Computed values

the [TiF(OH)(H2O)4]²⁺ + e⁻ ⇌ [TiF(OH)(H2O)4]⁺ couple (aq) was studied in ωB97M-V/C-PCM//B3LYP-D4 with no outer waters and a literature proton hydration energy (remark: the same calculation in ωB97M-V/SMD missed its lab check), where its standard potential E° vs. SHE equals 1.04 V. the aqueous half-reaction [SnCl2(OH)2(H2O)2] + 2 H⁺ + 2 e⁻ ⇌ [SnCl2(H2O)] + 3 H2O was studied in r2SCAN-D4/SMD//B3LYP-D4 with no outer waters (remark: the same calculation in ωB97M-V/SMD missed its lab check; the method's mean absolute error on like measurements is 0.26 V), where its standard potential E° vs. SHE equals 0.36 V.